Calculated properties

Ho3GaO6(110) surface (Cmc21, orthorhombic) | r2SCAN (remark: 4f levels left out) | ionization energy: 5.68 eV
rock-salt lead(II) selenide | Boltzmann equation in r2SCAN+rVV10 | mean width of the phonons, as a share of their frequency, at 300 K by the Boltzmann equation in r2SCAN: 9.10 %